r²SCAN+rVV10 predicts that hexagonal LaCu$_{2}$ (0001) grown on hexagonal Mg (0001) has an ideal work of separation of 1.99 J/m2, a shortest interatomic distance across the interface of 2.48 angstrom and a work function of LaCu$_{2}$ minus that of Mg of 0.478 eV.
r²SCAN+rVV10 gives monoclinic MgWO$_{4}$ (11$\bar{1}$) grown on monoclinic TaON (11$\bar{1}$) an ideal work of separation of 1.59 J/m2, a shortest interatomic distance across the interface of 2.00 angstrom and a dipole-induced potential shift at the interface of -0.340 eV.
r²SCAN+rVV10 predicts that tetragonal CuInS$_{2}$ (110) grown on zinc-blende BeTe (110) has an ideal work of separation of 1.30 J/m2, a shortest interatomic distance across the interface of 2.07 angstrom and a dipole-induced potential shift at the interface of -0.0138 eV.
r²SCAN+rVV10 predicts that trigonal Ni$_{2}$In$_{3}$ (01$\bar{1}$1) grown on marcasite-type NiSb$_{2}$ (101) has an ideal work of separation of 1.47 J/m2, a shortest interatomic distance across the interface of 2.50 angstrom and a work function of Ni$_{2}$In$_{3}$ minus that of NiSb$_{2}$ of -0.482 eV.
r²SCAN+rVV10 predicts that delafossite CuCrO$_{2}$ (1$\bar{1}$02) grown on cubic SrZrO$_{3}$ (100) has an ideal work of separation of 1.95 J/m2, a shortest interatomic distance across the interface of 2.05 angstrom and a dipole-induced potential shift at the interface of 1.75 eV.
r²SCAN+rVV10 gives P6/mmm NdGa2(10-11) on Im-3m W(100) an ideal work of separation of 3.47 J/m2, a shortest interatomic distance across the interface of 2.52 angstrom and a work function of NdGa$_{2}$ minus that of W of -0.487 eV.
r²SCAN+rVV10 predicts that Im-3m Na(100) on I4/mmm MoSi2(101), fit 3 has an ideal work of separation of 1.57 J/m2, a shortest interatomic distance across the interface of 2.91 angstrom and a work function of Na minus that of MoSi$_{2}$ of -2.45 eV.
r²SCAN+rVV10 gives cubic CaO (100) grown on orthorhombic P (010) an ideal work of separation of 0.443 J/m2, a shortest interatomic distance across the interface of 3.23 angstrom and a dipole-induced potential shift at the interface of -0.570 eV.
r²SCAN+rVV10 gives P-3m1 TiSe2(0001) on P-4m2 InGaAs2(100) [zincblende (110)] (remark: this method failed a lab check: work of separation) an ideal work of separation of 0.279 J/m2.
r²SCAN+rVV10 predicts that L21 Co$_{2}$FeAl (110) grown on cubic Co$_{2}$MnSi (110) has an ideal work of separation of 5.59 J/m2, a shortest interatomic distance across the interface of 2.41 angstrom and a work function of Co$_{2}$FeAl minus that of Co$_{2}$MnSi of 0.0753 eV.
r²SCAN+rVV10 predicts that rhombohedral ZrCl$_{2}$ (0001) grown on cubic CsPbBr$_{3}$ (110) has an ideal work of separation of 0.142 J/m2, a shortest interatomic distance across the interface of 3.43 angstrom and a dipole-induced potential shift at the interface of -0.0388 eV.
r²SCAN+rVV10 predicts that orthorhombic PdSe$_{2}$ (001) grown on cubic LiBr (100) has an ideal work of separation of 0.235 J/m2, a shortest interatomic distance across the interface of 3.15 angstrom and a dipole-induced potential shift at the interface of -0.0440 eV.